DFT results

* Ti2CuAl (space group P21/m), +1.2% uniaxial strain along [100]: PET-MAD-S 1.6 (machine-learned potential) strain-induced change in total energy 0.433 meV per atom, longitudinal stress in uniaxial tension (+) or compression (−) 0.766 GPa
* coesite (SiO2) (space group C2/c), -0.8% biaxial strain in the (010) plane: PBEsol strain-induced change in total energy 1.263 meV per atom, half-trace of the in-plane stress tensor (compression negative) -1.796 GPa
* Sc₆In₂N (space group Fm3̄m, no. 225), -1.5% equibiaxial strain in (111): PET-OMat-S (machine-learned potential) strain-induced change in total energy 5.206 meV per atom, half-trace of the in-plane stress tensor (compression negative) -2.802 GPa
* Ga₂AlAs₃ (space group I4̄m2, no. 119), under biaxial strain of +2.4% in the (001) plane, other dimensions fixed: PBEsol strain-induced change in total energy 11.95 meV per atom, half-trace of the in-plane stress tensor (compression negative) 3.444 GPa
* Co₃CuAl₄ (space group P2/m, no. 10), +3.6% [001] uniaxial strain, lateral dimensions fixed: PET-OMat-S (machine-learned potential) strain-induced change in total energy 12.32 meV per atom, longitudinal stress in uniaxial tension (+) or compression (−) 8.556 GPa
* MgSiO₃ (space group P2₁/c, no. 14), under biaxial strain of +3% in the (100) plane, other dimensions fixed: r2SCAN+D3(BJ) strain-induced change in total energy 11.96 meV per atom, half-trace of the in-plane stress tensor (compression negative) 5.293 GPa
* Cs₂InF₅ (space group P4/mmm, no. 123), +0.75% equibiaxial strain in (001): SevenNet-0 (machine-learned potential) strain-induced change in total energy 0.250 meV per atom, half-trace of the in-plane stress tensor (compression negative) 0.210 GPa
* Ba₃Mg₃In₂Ga (space group P6̄2m, no. 189), +2% equibiaxial strain in (112̄0): SevenNet-0 (machine-learned potential) strain-induced change in total energy 2.241 meV per atom, half-trace of the in-plane stress tensor (compression negative) 0.489 GPa
* Hg₂GeTe₄ (space group I4̄, no. 82), under biaxial strain of -3% in the (100) plane, other dimensions fixed: PBEsol strain-induced change in total energy 14.09 meV per atom, half-trace of the in-plane stress tensor (compression negative) -2.525 GPa
* Cu₄Al (space group R3̄m, no. 166), +5.4% shear, axes [0001] and [112̄0]: MACE-MPA-0 (machine-learned potential) strain-induced change in total energy 5.129 meV per atom, shear stress 2.420 GPa
* TaNb₃Ni₈ (space group P3m1, no. 156), +1% equibiaxial strain in (101̄0): PET-OMAD-S (machine-learned potential) strain-induced change in total energy 2.363 meV per atom, half-trace of the in-plane stress tensor (compression negative) 3.008 GPa
* antiperovskite La₃InN, +1.5% equibiaxial strain in (001): PET-OMat-S (machine-learned potential) strain-induced change in total energy 4.979 meV per atom, half-trace of the in-plane stress tensor (compression negative) 1.907 GPa